Simulation summary

galena (lead sulphide) [Fm-3m], interstitial chlorine (Cl_i) by hybrid DFT (HSE06) (remark: the guest may have taken a host atom's site) => closest chlorine–lead distance, charge state +1 3.04 Å